Simulation summary

Task: estimate the HSE06 result for MgCrBr₆ [#148].
Answer: theoretical band gap Eg 0.00 eV